Computed values

single Br atom on free-standing monolayer h-BN with a four-atom hole (one N and its three neighbours) whose 6 edge atoms are each terminated by one H, where the atom lands by rev-vdW-DF2 on r²SCAN+rVV10 geometries → total m_spin 1 μB
Al on Si's site near the interface of pseudomorphic Si0.75Ge0.25 on Si(001), 2.0 Å into Si from interface 1, 4-fold Si-coordinated site by hybrid DFT (HSE06) (remark: one site in one model) → net spin moment, q = -1 0.00 μB, minimum bond length at the Al atom (Al–Si bond), charge state -1 2.414 Å, IAO charge of the Al atom, charge state -1 -0.01 e
C_O-H complex near the a-Al2O3/a-In3GaZn2O8 interface, within non-crystalline In3GaZn2O8, 5.3 Å from interface no. 1 by hybrid DFT (HSE06) (remark: one site in one model; the passivant doesn't stay bonded at the defect; its depth differs with its charge) → net spin moment, q = +7 0.00 μB
Hf on Zn's site near the interface of amorphous HfO2 on amorphous InGaZn4O7, 7.0 Å into the amorphous InGaZn4O7 from interface 1, at a site bonded to 4 O by hybrid DFT (HSE06) (remark: one site in one model) → net spin moment, q = +2 0.00 μB, minimum bond length at the Hf atom (Hf–O bond), charge state +2 2.037 Å, IAO charge of the Hf atom, charge state +2 1.61 e
O vacancy with added 2 H near the interface of amorphous Al2O3 on SnO(001), 2.7 Å from interface 1 on the SnO side by HSE06+D3(BJ) (remark: one site in one model; the passivant doesn't stay bonded at the defect) → net spin moment, q = +4 0.00 μB
an As vacancy with added Cl near the interface of Al2O3 on As-terminated In0.5Ga0.5As(001), 1.1 Å into the In0.5Ga0.5As from interface 1, the upper As-terminated (001) face of In0.5Ga0.5As against Al2O3 by hybrid DFT (HSE06) (remark: one site in one model) → net spin moment, q = +1 1 μB, minimum bond length at the Cl atom (Cl–Al bond), charge state +1 2.153 Å, IAO charge of the Cl atom, charge state +1 -0.28 e, maximum Hirshfeld spin moment on a single atom (Ga), charge state +1 0.40 μB
N on O's site near the interface of Al2SiO5 on GaN(0001), 0.8 Å into the amorphous Al2SiO5 from interface 1, the Ga face, (0001), of GaN against Al2SiO5, at a site bonded to 2 Al + 1 Ga by hybrid DFT (HSE06) (remark: one site in one model) → net spin moment, q = +3 2 μB, minimum bond length at the N atom (N–O bond), charge state +3 1.236 Å, IAO charge of the N atom, charge state +3 -0.13 e, maximum Hirshfeld spin moment on a single atom (N), charge state +3 0.99 μB
(V_O + F) near the interface of monolayer WSe2 with an overlying amorphous Al2O3 film, within non-crystalline Al2O3, 1.7 Å from interface no. 1 by HSE06+D3(BJ) (remark: one site in one model) → net spin moment, q = +1 0.00 μB, minimum bond length at the F atom (F–Al bond), charge state +1 1.744 Å, IAO charge of the F atom, charge state +1 -0.47 e
interstitial H near the interface of HfO2/SiO2 on Si(001), 0.5 Å into the amorphous SiO2 from interface 4, the lower (001) face of Si against SiO2, bonded to 1 O at charge +1, bonded to 1 Si at charge -1 by hybrid DFT (HSE06) (remark: one site in one model; its depth differs with its charge) → net spin moment, q = -1 0.00 μB, minimum bond length at the H atom (H–Si bond), charge state -1 1.450 Å, IAO charge of the H atom, charge state -1 -0.16 e
one F atom on free-standing monolayer h-BN with a four-atom hole (one N and its three neighbours), at the transition state for permeation by rev-vdW-DF2 on r²SCAN+rVV10 geometries (remark: bonds of the sheet break open) → total m_spin 1 μB
Se substituted for the threefold N of a dangling bond backed by two Si and one Ga, near the interface of Si3N4 with the polar faces of Al0.25Ga0.75N, a-Si3N4, 1.3 Å from interface 1 on metal-polar Al0.25Ga0.75N(0001) by hybrid DFT (HSE06) (remark: one site in one model) → net spin moment, q = +1 1 μB, minimum bond length at the Se atom (Se–Si bond), charge state +1 2.253 Å, IAO charge of the Se atom, charge state +1 0.01 e, maximum Hirshfeld spin moment on a single atom (Se), charge state +1 0.46 μB
one O atom on free-standing graphene with a six-atom hole (one ring) whose 6 rim atoms are replaced by O, at the transition state for permeation by r²SCAN+rVV10 (remark: the top is that of leaving the landing site, not of the opening itself; changing places with one of the sheet's atoms may be far easier) → total m_spin 2 μB